Calculated properties

Task: estimate the r2SCAN+rVV10//rev-vdW-DF2 result for CHNH* → CNH* + H* on the Al-terminated NiAl(100) surface (remark: not checked against measurements).
Answer: reaction energy relative to isolated adsorbed species, without coadsorbate interactions 0.48 eV